First-principles data

Q: What does r2SCAN give for AlHfB₄ (Pmmm) (remark: doubtful: it includes the strain energy of another functional's geometry)?
A: The formation energy referenced to the P6/mmm phases of HfB₂ and AlB₂ is 84.75 meV atom⁻¹.